Computed values

C54 TiSi2(001)/wurtzite AlN(000-1) (N-terminated) coincidence interface with Al at a substitutional Si site, most stable solute position, coverage one atom per 0.79 nm², 4:9 matching of surface cells, rotation 0.1°, AlN strain 2.5% and 1.9%, lattice setting a ≤ b ≤ c by r²SCAN (remark: an idealized interface, with no sites tried inside the AlN) -> solute-to-nearest-Si distance for the Al solute 2.57 Å, solute-to-nearest-Ti distance for the Al solute 2.76 Å, Al solute charge from Bader analysis 1.28 e, atomic magnetic moment of the Al solute, Hirshfeld partitioning 0.00 μ_B, site volume of the Al solute from Voronoi tessellation 16.6 Å^3